Simulation summary

Na₅Au₃Hf₄O₁₂ (#63)
functional: HSE06
calculated E_gap: 3.29 eV

ScIn₇O₁₂ (#148)
functional: r2SCAN
ρ: 6.85 g/cm³
ΔE vs. competing phases: 26 meV atom⁻¹
crystal binding energy relative to isolated atoms: 4.82 eV per atom

Na₄Ag₂VCl₈ (#139)
functional: r2SCAN+rVV10
V/N: 22.2 Å3/atom

Ca₂Pd₉Hg (#123), compare: mixture
functional: BEEF-vdW against the same mixture
BEEF-vdW energy relative to the mixture of competing phases: 22 meV atom⁻¹

Ag₄TiSn₃Te₈ (#166), (01-12) surface plane, slab: large
functional: the study of adsorption in BEEF-vdW (on RPBE's structures)
BEEF-vdW ensemble standard deviation of the CO adsorption energy: 0.14 eV

Hf₂OsBi (#123), (001) surface plane
functional: r2SCAN
surface formation energy: 0.12 J m-2

Y₃Si₂As (#59)
functional: r2SCAN
calculated E_gap: 0.00 eV

ZnAl (P4/nmm)
functional: r2SCAN
V/N: 15.1 Å3/atom

PbBe₃ScAlO₇ (#36)
functional: r2SCAN
calculated direct band gap: 4.54 eV

CsSi₉P₃ (#59)
functional: r2SCAN+rVV10
ρ: 2.74 g/cm³
ΔE vs. competing phases: 15 meV atom⁻¹
crystal binding energy relative to isolated atoms: 4.42 eV per atom

TaCoGe (#216)
functional: r2SCAN
K0: 206 GPa

Cd15SnGe16N32 (P1), start: HSE06
functional: GW (G0W0@HSE06)
calculated E_gap: 1.08 eV

Zr₅Ge₂Si (#140), interstitial O (Oᵢ)
functional: r2SCAN
E_bind (single O interstitial): 4.49 eV
V(host + one O atom) − V(host): 11.0 Å³
change in total magnetic moment of the cell on adding one O atom: 0.00 μB

Cu₁₅In₈Al₈RhS₃₂ (#3)
functional: r2SCANh
highest magnetic moment on any atom: 1.27 μB
net magnetization: 0.02 T

Ta₃Ir₄Ga (#12)
functional: r2SCAN
magnetic moment: 0.00 Bohr magnetons per atom

MnMo₂O₄ (#227)
functional: r2SCAN+U
V/N: 12.5 Å3/atom